With LAK on r2SCAN geometries, we obtain for a Zn atom (with a share of the trapped electrons; neighbours O at 1.95 and 2.00 Å; nearest metal Zn at 2.37 Å; 4.43 Å from the defect) at interstitial H (charge -1; as a hydroxyl; nearest metals Zn at 2.4 Å, Zn at 2.5 Å, Zn at 2.7 Å, Zn at 2.8 Å and Zn at 2.8 Å) in amorphous In-Zn oxide (In:Zn = 1:5) (remark: such values missed their lab check; a learned potential made the glass; it may ionize in a larger cell; metals trap two of the electrons, and in HSE06 such forms are almost never as stable as charge +1) a quadrupole coupling C_Q of ⁶⁷Zn of 42.5 MHz and a field-gradient asymmetry η of 0.40.
With r²SCAN, we obtain for a Zn atom (bonded to 4 O; 3.97 Å from the defect) at an O vacancy (charge 0; the missing O was bonded to 2 Ga and 1 Zn; nearest metals Zn at 1.6 Å, Ga at 1.7 Å, Ga at 2.3 Å, Ga at 2.8 Å and Zn at 3.7 Å) in amorphous In-Ga-Zn-O (In:Ga:Zn = 1:2:1) (remark: such values missed their lab check; a learned potential made the glass) a quadrupole coupling C_Q of ⁶⁷Zn of 19.4 MHz and a field-gradient asymmetry η of 0.64.
With r²SCAN, we obtain for a Zn atom (neighbours O at 1.90, 1.96, 2.03 and 2.08 Å; nearest metal Zn at 2.68 Å; 3.79 Å from the defect) at interstitial H (charge +1; as a hydroxyl; nearest metals Zn at 2.4 Å, Zn at 2.5 Å, Zn at 2.5 Å, In at 2.6 Å and In at 3.0 Å) in amorphous In-Ga-Zn-O (In:Ga:Zn = 2:1:2) (remark: such values missed their lab check; a learned potential made the glass; includes a lasting rearrangement of the glass) a quadrupole coupling C_Q of ⁶⁷Zn of 17.5 MHz and a field-gradient asymmetry η of 0.83.
With HSE06 on r2SCAN geometries, we obtain for a Zn atom (bonded to 3 O; 3.17 Å from the defect) at an O vacancy with one H 2.2 Å away (charge -1; as H on metal; the missing O was bonded to 3 Ga; the metals nearest to the vacant site are Ga at 1.6 Å, Ga at 1.6 Å, Ga at 2.5 Å, Ga at 3.2 Å and Ga at 3.3 Å) in amorphous In-Ga-Zn-O (In:Ga:Zn = 1:3:2) (remark: such values missed their lab check; a learned potential made the glass; metals trap two of the electrons, and in HSE06 such forms are almost never as stable as charge +1) a quadrupole coupling C_Q of ⁶⁷Zn of 50.5 MHz.
Calculations on a Zn atom (bonded to 4 O; 2.69 Å from the defect) at interstitial H (charge -1; as a hydroxyl; nearest metals Ga at 2.4 Å, Zn at 2.7 Å, Ga at 2.8 Å, Ga at 3.0 Å and Ga at 3.0 Å) in amorphous ternary oxide containing gallium and zinc in a mole ratio of 2 to 1 with LAK on r2SCAN geometries (remark: such values missed their lab check; a learned potential made the glass; metals trap two of the electrons) yield a quadrupole coupling C_Q of ⁶⁷Zn of 22.8 MHz.
Calculations on a Zn atom (bonded to 4 O; 3.35 Å from the defect) at interstitial H (charge +1; as a hydroxyl; nearest metals In at 2.7 Å, In at 2.8 Å, Zn at 2.9 Å, Zn at 2.9 Å and Ga at 3.1 Å) in amorphous In-Ga-Zn-O (In:Ga:Zn = 1:1:2) with LAK on r2SCAN geometries (remark: such values missed their lab check; a learned potential made the glass) yield a quadrupole coupling C_Q of ⁶⁷Zn of -18.0 MHz.
With r2SCAN with semicore states, we obtain for a Zn atom (bonded to 4 O at 1.94 to 2.05 Å) in amorphous In-Zn oxide (In:Zn = 1:2) (defect-free, quenched sample 4) (remark: such values missed their lab check; a learned potential made the glass) a quadrupole coupling C_Q of ⁶⁷Zn of 13.5 MHz.
With HSE06 on r2SCAN geometries, we obtain for a Zn atom (bonded to 4 O; 3.84 Å from the defect) at an O vacancy holding two H (charge +2; as one H on metal and a hydroxyl; the missing O was bonded to 2 In, 1 Ga and 1 Zn; nearest metals In at 2.2 Å, Zn at 2.2 Å, In at 2.3 Å, Ga at 2.3 Å and In at 3.4 Å) in amorphous In-Ga-Zn-O (In:Ga:Zn = 5:1:3) (remark: such values missed their lab check; a learned potential made the glass) a quadrupole coupling C_Q of ⁶⁷Zn of -22.2 MHz.
With r²SCAN, we obtain for a Zn atom (bonded to 4 O; 2.40 Å from the defect) at interstitial H (charge -1; as a hydroxyl; nearest metals Zn at 2.4 Å, Ga at 2.5 Å, Ga at 2.6 Å, Zn at 2.6 Å and Ga at 2.9 Å) in amorphous ternary oxide containing gallium and zinc in a mole ratio of 1 to 1 (remark: such values missed their lab check; a learned potential made the glass; metals trap two of the electrons; the sign means little, as η is near 1) a quadrupole coupling C_Q of ⁶⁷Zn of 16.0 MHz and a field-gradient asymmetry η of 0.94.
Calculations on a Zn atom (bonded to 4 O at 1.90 to 2.08 Å) in amorphous ternary oxide containing gallium and zinc in a mole ratio of 1 to 2 (pristine, quenched model 6) with LAK on r2SCAN geometries (remark: such values missed their lab check; a learned potential made the glass) yield a quadrupole coupling C_Q of ⁶⁷Zn of 23.9 MHz.
With LAK on r2SCAN geometries, we obtain for a Zn atom (bonded to 5 O; 3.99 Å from the defect) at an O vacancy (charge +2; the missing O was bonded to 4 Ga; nearest metals Ga at 2.0 Å, Ga at 2.1 Å, Ga at 2.3 Å, Ga at 2.4 Å and Ga at 3.6 Å) in amorphous ternary oxide containing gallium and zinc in a mole ratio of 5 to 1 (remark: such values missed their lab check; a learned potential made the glass) a quadrupole coupling C_Q of ⁶⁷Zn of 29.9 MHz.
Calculations on a Zn atom (neighbours O at 1.90, 2.05, 2.07 and 2.39 Å; H at 1.64 Å; nearest metal Ga at 2.79 Å; 1.64 Å from the defect) at an O vacancy holding one H (charge -1; as H on metal; the missing O was bonded to 3 Ga and 1 Zn; nearest metals Ga at 1.5 Å, Ga at 1.8 Å, Zn at 2.2 Å, Ga at 2.4 Å and Zn at 3.4 Å) in amorphous In-Ga-Zn oxide (In:Ga:Zn = 1:4:1) with LAK on r2SCAN geometries (remark: such values missed their lab check; a learned potential made the glass; it may ionize in a larger cell; metals trap two of the electrons, and in HSE06 such forms are almost never as stable as charge +1) yield a quadrupole coupling C_Q of ⁶⁷Zn of -22.1 MHz and a field-gradient asymmetry η of 0.60.
With r2SCAN with semicore states, we obtain for a Zn atom (bonded to 4 O at 1.89 to 2.07 Å) in amorphous In-Ga-Zn-O (In:Ga:Zn = 1:3:6) (pristine, quenched model 7) (remark: such values missed their lab check; a learned potential made the glass) a quadrupole coupling C_Q of ⁶⁷Zn of 16.0 MHz.
Calculations on a Zn atom (bonded to 3 O at 1.89 to 1.96 Å) in amorphous In-Ga-Zn-O (In:Ga:Zn = 3:1:1) (pristine, quenched model 8) with r2SCAN with semicore states (remark: such values missed their lab check; a learned potential made the glass) yield a quadrupole coupling C_Q of ⁶⁷Zn of 51.2 MHz.
With LAK on r2SCAN geometries, we obtain for a Zn atom (neighbours O at 1.99, 2.03, 2.06 and 2.08 Å; H at 1.73 Å; nearest metal In at 2.93 Å; 1.73 Å from the defect) at an O vacancy with one H 2.7 Å away (charge -1; as H on metal; the missing O was bonded to 1 In and 2 Zn; the metals nearest to the vacant site are Zn at 1.2 Å, Zn at 1.8 Å, In at 2.3 Å, Ga at 2.9 Å and Ga at 2.9 Å) in amorphous InGaZnO4 (remark: such values missed their lab check; a learned potential made the glass; metals trap two of the electrons, and in HSE06 such forms are almost never as stable as charge +1) a quadrupole coupling C_Q of ⁶⁷Zn of 20.1 MHz and a field-gradient asymmetry η of 0.59.
With LAK on r2SCAN geometries, we obtain for a Zn atom (bonded to 5 O at 2.02 to 2.20 Å) in amorphous ternary oxide containing indium and zinc in a mole ratio of 1 to 1 (pristine, quenched model 6) (remark: such values missed their lab check; a learned potential made the glass) a quadrupole coupling C_Q of ⁶⁷Zn of 25.1 MHz.